vacant Si site near the SiO₂/4H-SiC interface, SiO₂ on both polar faces, 5.8 Å into 4H-SiC from interface 1 (Si face, (0001), 4H-SiC/SiO₂), site bonded to 4 C by HISS (remark: one site in one model; the defect moves or rebonds away from this site; the same calculation in HSE06 missed its lab check) -> thermodynamic transition level ε(+2/+1) relative to the 4H-SiC valence band maximum 1.52 eV, thermodynamic transition level ε(+1/0) relative to the 4H-SiC valence band maximum 2.27 eV, thermodynamic transition level ε(0/-2) relative to the 4H-SiC valence band maximum 2.69 eV